PBEsol (partly with r2SCAN force constants) + T-matrix and Boltzmann transport run on AlSb (space group F-43m), interstitial Zn, neutral (remark: the same calculation in r2SCAN missed its lab check) finished: lattice thermal conductivity at 300 K (1e17 defects/cm³) = 40.7 W/(m K), lattice thermal conductivity at 300 K (1e18 defects/cm³) = 40.0 W/(m K), lattice thermal conductivity at 300 K (1e19 defects/cm³) = 35.2 W/(m K), lattice thermal conductivity at 300 K (1e20 defects/cm³) = 20.8 W/(m K), lattice thermal conductivity at 300 K (1e21 defects/cm³) = 8.25 W/(m K)
rev-vdW-DF2 run on bare tungsten (110) substrate, band of the W-C stretch of CH bonded to two C and W (mixed with the symmetric W-C stretch of CH bonded to two C and two W; C-C stretch of CH bonded to two C and W; the lower in wavenumber of 2 such; one mode per cell) at the reacting site after the step RuCp2 → Ru(C5H5)* + C5H5*, simulation cell of 1.1 nm² (remark: not checked against measurements; the product may have lower forms) finished: infrared intensity (per cell, field normal to the surface) = 0.0 km/mol
HSE06 ΔSCF on r2SCAN+rVV10 geometries run on bare monoclinic HfO2(001), P atom (bonded to 3 H, and to Hf of the surface) of intact adsorbed PH3, coverage 0.95 per nm² (remark: its lab check passed, but had no case like this; the surface is metastable, as it has a lower form) finished: core-level P 2p3/2 binding energy (from the vacuum level of the adsorbate-free surface, calibrated to one measured line) = 137.08 eV
r2SCAN+rVV10 run on antipolar Pbca ZrO2 (201) slab in vacuum (8 cation layers), hkl in the 10.1 × 5.3 × 5.1 Å cell setting, 6 H2O/75 Å² adsorbed on each face (remark: this method missed its lab check) finished: surface energy (mean of both faces, relative to the crystal and free H2O at 0 K) = -0.07 J/m², energy change from the bare film (per H2O taken up, negative if favorable) = -1.435 eV
rev-vdW-DF2 run on elementary step MoBr4* → MoBr3* + Br* on the Si termination of Mo3Si(110) at 14.8 nm⁻² H precoverage, A = 1.35 nm² (remark: this method missed its lab check on clean surfaces' barriers; the layer rearranges into a higher form than its reference, and a lower one may exist; an adsorbed state may be short-lived) finished: activation barrier from the adsorbed reactant = 0.32 eV
r2SCAN+rVV10 run on amorphous SiOCN with 11% H (modelled as Si40O40N18C10H14), reaction Si-O + HBr → Si-Br + H-O of one molecule with one Si-O bond, at one 1.64 Å bond picked as typical, with the attacked Si bonded to 2 O and 2 C, and the leaving O to 2 Si at an angle of 120° to the bond, in the product (remark: the glass is a bond-switching model) finished: Bader charge of the attacked Si = 2.79 e, Bader charge of the leaving O = -1.46 e, Bader charge of the molecule's Br = -0.66 e, Bader charge of the transferred H = 0.65 e
r2SCAN+rVV10 run on a free-standing (001) film of 6 cation layers cut from brookite (Pbca) TiO2, indexed on a 9.2 × 5.4 × 5.1 Å cell, with 1 × (3 O replaced by 2 N) on each face per 50 Å² cell (remark: not checked against measurements) finished: mean bond length in cation layer 1 (counted from the surface, mean of both faces) = 1.875 Å, mean bond length in cation layer 2 (counted from the surface, mean of both faces) = 1.950 Å, mean bond length in cation layer 3 (counted from the surface, mean of both faces) = 1.942 Å
r2SCAN+rVV10 run on bare Ta(110), surface Ta atom (bonded to 10 Ta, and to C and O of the adsorbate; 0.1 Å above the adsorbate-free surface's top heavy atom) beside intact adsorbed HCOOH, coverage 0.81 per nm² finished: shortest bond length Ta-Ta = 2.82 Å, longest bond length Ta-Ta = 3.41 Å, bond length Ta-C (to the adsorbate) = 2.23 Å, bond length Ta-O (to the adsorbate) = 2.41 Å
r²SCAN run on amorphous In-Ga oxide (In:Ga = 2:1), In atom (bonded to 5 O; to 6 O without the defect; 2.44 Å from the defect) at an O vacancy (charge 0; the missing O was bonded to 4 In; nearest metals In at 1.7 Å, In at 1.9 Å, In at 2.3 Å, In at 2.4 Å and Ga at 3.5 Å) (remark: such values missed their lab check, which had only other elements; a learned potential made the glass; it may ionize in a larger cell) finished: quadrupole coupling C_Q of ¹¹⁵In = 251 MHz, field-gradient asymmetry η = 0.52
r²SCAN run on Ni2Al3 (space group P-3m1), Rh migration by the vacancy mechanism, on Al's site, paired with a vacancy of Al finished: Bader charge of Rh (at the transition state) = -0.92 e, magnetic moment of Rh (at the transition state) = 0 μB, relaxation volume (at the transition state) = -3.3 Å³, shortest Rh-Ni distance (at the transition state) = 2.42 Å, shortest Rh-Al distance (at the transition state) = 2.53 Å
harmonic transition-state theory on optB88-vdW//rev-vdW-DF2 run on reaction Ti(N(CH3)2)3(Cp)* → Ti(N(CH3)2)3* + (Cp)* on Si-terminated C54-TiSi2(111) precovered with 17.6 Ti per nm², A = 1.82 nm² (remark: the same calculation in rev-vdW-DF2 missed its lab check on clean surfaces' barriers; the program warned about an electronic state; may be too fast, as any rise to the separated fragments isn't counted) finished: log10 of the reaction probability per collision from the gas (300 °C) = 0.0
r2SCAN+rVV10//rev-vdW-DF2 run on CH3CH2OH(ad) → CH3CH2O(ad) + H(ad) on EtCp/Rh(111) (EtCp precoverage 1.9 × 10¹⁴ cm⁻²), A = 1.57 nm² (remark: not checked against measurements; the slab's lower magnetic state isn't used) finished: reaction energy (each species adsorbed separately) = -0.30 eV
RPBE ΔSCF on r2SCAN+rVV10 geometries run on bare Pt(111) slab, surface Pt atom (bonded to 9 Pt, and to N of the adsorbate; 0.2 Å above the adsorbate-free surface's top heavy atom; one of 2 alike) beside the adsorbed product of the step SiMe3* → SiMe2* + Me* (earlier: SiMe3(NMe2) dissociates at its bond to NMe2), at a coverage of 0.94/nm² (remark: its lab check passed, but had no case like this; the program warned about the relaxation's electronic state; the product may have lower forms) finished: core-level Pt 4f7/2 binding energy (from the Fermi level, calibrated to one measured line) = 71.28 eV, core-level Pt 4f7/2 binding-energy shift (relative to the substrate's own line) = 0.22 eV
ωB97M-V//ωB97X-D3(BJ) run on gas-phase silylation Co(acac)2 + SiHCl3 = Co(SiCl3)(acac) + Hacac, Hacac: acetylacetone (enol), acac: acetylacetonate (remark: not checked against measurements) finished: reaction enthalpy at 298 K = 153.4 kJ/mol, Gibbs energy of reaction at 100 °C and 1 bar = 140.3 kJ/mol, Gibbs energy of reaction at 200 °C and 1 bar = 137.4 kJ/mol, Gibbs energy of reaction at 300 °C and 1 bar = 134.6 kJ/mol, Gibbs energy of reaction at 400 °C and 1 bar = 131.9 kJ/mol
r²SCAN run on romarchite (SnO), N(O)–V(O) pair, charge +1, atom: Sn with 1 N at 2.15 Å and 2 O at 2.15 to 2.21 Å, 2.2 Å from the defect finished: Bader charge of Sn (ground state) = 1.18 e, change in the Bader charge of Sn (from the perfect crystal) = -0.14 e
optB88-vdW//rev-vdW-DF2 run on CH3 adsorbed on Al-terminated Al3Ta(110) precovered with 17.2 Al per nm², 1.4 nm² cell (remark: the same calculation in rev-vdW-DF2 missed its lab check on clean surfaces; the surface itself rearranges) finished: adsorption energy (negative if bound) = -1.98 eV, change in adsorption energy from the clean surface (positive if weaker) = 0.16 eV
HSE06 run on GaN, Mn(Ga)–Sn(Ga) pair, global-minimum configuration found for each charge state (remark: a doubtful electronic state; not checked against measurements) finished: change in formation energy at a hydrostatic volume change of -1.5% (charge +1, Fermi level at the valence band top) = 149 meV, change in formation energy at a hydrostatic volume change of +1.5% (charge +1, Fermi level at the valence band top) = -144 meV, change in formation energy at +2% biaxial strain in the (001) plane (charge +1, Fermi level at the valence band top) = -330 meV, change in formation energy at -1% strain under uniaxial stress along [100] in the most favourable orientation (charge +1, Fermi level at the valence band top) = 95 meV, change in formation energy at +1% strain under uniaxial stress along [100] in the most favourable orientation (charge +1, Fermi level at the valence band top) = -67 meV
transition-state theory with Eckart tunneling on ωB97M-V//ωB97X-D3(BJ) (ωB97X-V for some structures) run on the gas-phase ligand exchange WH(O)F3 + AlH3 → WH2(O)F2 + AlH2F (remark: not checked against measurements; in ωB97M-V at 300 °C it's limited by collisions, so only an upper bound; overstated, as the saddle lies below the reactants; the pair may be trapped as a complex) finished: log10 of the reaction probability per collision (100 °C, high-pressure limit) = 0.0, log10 of the reaction probability per collision (200 °C, high-pressure limit) = 0.0, log10 of the reaction probability per collision (300 °C, high-pressure limit) = 0.0, log10 of the reaction probability per collision (400 °C, high-pressure limit) = 0.0
r²SCAN run on wurtzite BeO, F(O)–H(i) pair, charge -2, Cs symmetry, local vibrational mode: the highest of 3 finished: share of the mode's kinetic energy (on the defect's H) = 0.97, angle of the motion from the c axis (for the defect's H) = 90 degrees
r2SCAN+rVV10 run on bare ruthenium (0001) substrate, band of the C-C stretch of CH3 bonded to C (the highest in wavenumber of 3 such; 2 modes per cell) at the reacting site after the step Cu(acac)2 → Cu(acac)* + acac*, simulation cell of 1.0 nm² (remark: such values missed their lab check in r2SCAN+rVV10; the product may have lower forms) finished: harmonic wavenumber (intensity-weighted mean) = 1216 cm-1
PBEsol on HSE06 geometries run on wurtzite AlN (space group P63mc), Se on N's site, charge 0, spin 1/2, about Cs symmetry, nucleus: Al with 4 N at 1.88 to 1.92 Å, 3.27 Å from the atom with the most spin (remark: the isotropic part lacks core polarization) finished: isotropic ²⁷Al hyperfine coupling a = 57.8 MHz, axial ²⁷Al hyperfine coupling b (A∥ = a + 2b) = 0.98 MHz
DD-RSH-CAM run on ordered Mg0.5Zn0.5Se (space group P-4m2), La(Zn) defect, ordered phase of the alloy (remark: this charge state isn't settled) finished: distance from the La atom to its nearest neighbour, Se (charge +1) = 2.83 Å, displacement of the La atom from the lattice site (charge +1) = 0.02 Å, distance from the La atom to its nearest neighbour, Se (charge -1) = 2.84 Å, displacement of the La atom from the lattice site (charge -1) = 0.22 Å
DD-PBE0 on HSE06 geometries run on cubic Y2O3 (space group Ia-3), Ca(Y)–Zr(Y) pair, charge -1, spin 1/2, on the Y site with 6 O at a mean 2.28 Å and the Y site with 6 O at a mean 2.28 Å, about C1 symmetry, nucleus: O with 1 Zr at 2.17 Å, 2 Y at 2.26 to 2.35 Å and 1 Ca at 2.44 Å, 2.17 Å from the atom with the most spin finished: isotropic ¹⁷O hyperfine coupling a = -14.2 MHz, axial ¹⁷O hyperfine coupling b (A∥ = a + 2b) = -1.79 MHz, quadrupole coupling eQVzz/h of ¹⁷O = -1.42 MHz, net spin on the atom (in its Voronoi cell) = 0.014 electrons
DD-PBE0 on HSE06 geometries run on cubic diamond (C), Si(C)–V(C) pair, charge +1, spin 1/2, about C2h symmetry, nucleus: C with 3 C at 1.51 to 1.53 Å and 1 Si at 2.00 Å, 2.7 Å from the atom with the most spin, mean of 4 alike finished: isotropic ¹³C hyperfine coupling a = 20.8 MHz, axial ¹³C hyperfine coupling b (A∥ = a + 2b) = 7.82 MHz, net spin on the atom (in its Voronoi cell) = 0.065 electrons
ωB97M-V/SMD//B3LYP-D4 with 12 explicit outer waters run on aqueous [Ag(C2H4NO2)(OH)]⁻, linear, singlet, ligand bound by 1 amine N; ligand, in any protonation state: glycinate finished: total intrinsic atomic orbital charge on the outer waters = -0.51 e
ωB97M-V with measured sublimation enthalpies run on reaction Ir(hfac)(CO)2(g) + 5/4 N2H4(g) → Ir(s) + CF3CHO(g) + 2 HCN(g) + 3 CO(g) + 1/4 N2(g) + 3 HF(g), hfac: hexafluoroacetylacetonate (remark: this method missed its lab check) finished: reaction enthalpy at 298 K = 1.44 eV
harmonic transition-state theory on optB88-vdW//rev-vdW-DF2 run on loss of one Cl atom from adsorbed MoOCl4 to the Mo(321) surface, leaving MoOCl3* and Cl*, at a CO precoverage of 7.2 per nm², A = 1.11 nm² (remark: the same calculation in rev-vdW-DF2 missed its lab check on clean surfaces' barriers; the layer rearranges into a higher form than its reference, and a lower one may exist; any barrier to entering the layer is left out; may be too fast, as any rise to the separated fragments isn't counted) finished: log10 of the reaction probability per collision from the gas (300 °C, if the layer doesn't block it) = 0.0
r2SCAN ΔSCF on HSE06 geometries run on Al2O3 on Al0.25Ga0.75N(0001), O atom (bonded to 3 Al at 1.74 to 1.84 Å; 3.3 Å from the defect's centre; 1.4 Å into the amorphous Al2O3 from the interface at the N face (000-1) of Al0.25Ga0.75N) at an N dangling bond (backed by two Ga and one Al) with O in place of the N (charge 0; 1.2 Å into the Al0.25Ga0.75N from the interface at the N face (000-1) of Al0.25Ga0.75N) in a stack (remark: atoms' shifts narrowly missed their lab check; one small model of the interface; the glass has partly ordered) finished: core-level O 1s binding-energy shift (relative to the mean line inside the amorphous Al2O3 without the defect) = 0.16 eV
HSE06-D3(BJ)//r2SCAN+rVV10 run on otherwise clean (110)-oriented GaAs surface, reaction H2(g) + Cl* → H* + HCl(g) (exchange with a surface group; the molecule's H atom bonds to the surface group's Cl atom, and the rest of the molecule stays on the surface) at a surface Ga atom, neighbouring As capped by H, 1.35 nm² simulation cell (remark: not checked against measurements) finished: adsorption energy before reaction (negative if bound) = -0.14 eV, reaction energy (from the separated reactants to the separated products) = 1.13 eV
HSE06 run on low quartz (SiO2), B(Si)–Na(i) pair, charge -1, spin 1/2, about C1 symmetry, nucleus: O with 2 Si at 1.60 to 1.66 Å, 1.66 Å from the atom with the most spin (remark: this charge is never the stable one) finished: net p spin on the atom (in its PAW sphere) = 0.010 electrons
r2SCAN+rVV10 run on clean Ge(001)-(2×1), reaction GeH3SiH3(g) → GeH2SiH3* + H* (dissociative adsorption) at the two atoms of one dimer (bare Ge and bare Ge), surface supercell of 2.56 nm² finished: zero-point correction to the activation barrier (from the adsorbed state) = -0.04 eV, zero-point correction to the transition-state energy (relative to the separated reactants) = -0.03 eV, zero-point correction to the adsorption energy before reaction = 0.01 eV, zero-point correction to the reaction energy (from the separated reactants to the product) = 0.02 eV
HSE06 run on alpha-GeSe, Ir(Ge) defect (remark: this charge state isn't settled) finished: distance from the Ir atom to its nearest neighbour, Se (charge +1) = 2.49 Å, displacement of the Ir atom from the lattice site (charge +1) = 1.04 Å, distance from the Ir atom to its nearest neighbour, Ge (charge -1) = 2.45 Å, displacement of the Ir atom from the lattice site (charge -1) = 1.08 Å